Computed values

[MACE-MPA-0 (machine-learned potential)] Nb2BAs in P63/mmc: elastic stiffness c44 = 142.4 GPa, isotropic Poisson ratio (VRH) = 0.277, v_L (polycrystal) = 6.735 km s⁻¹, transverse sound velocity v_t of the polycrystalline aggregate = 3.744 km s⁻¹, elastic-constant Debye temperature T_D = 505.4 K
[PET-OMat-S (machine-learned potential)] LiNiGa in P-62m: elastic stiffness c44 = 17.00 GPa, isotropic Poisson ratio (VRH) = 0.329, v_L (polycrystal) = 4.670 km s⁻¹, transverse sound velocity v_t of the polycrystalline aggregate = 2.357 km s⁻¹, elastic-constant Debye temperature T_D = 336.1 K
[MACE-MPA-0 (machine-learned potential)] Mg2HgZn2O5 in R3m: elastic stiffness c44 = 24.12 GPa, isotropic Poisson ratio (VRH) = 0.358, v_L (polycrystal) = 5.126 km s⁻¹, transverse sound velocity v_t of the polycrystalline aggregate = 2.408 km s⁻¹, elastic-constant Debye temperature T_D = 340.1 K
[SevenNet-l3i5 (machine-learned potential)] Sn5Ge4Pb in R3m: elastic stiffness c44 = 7.85 GPa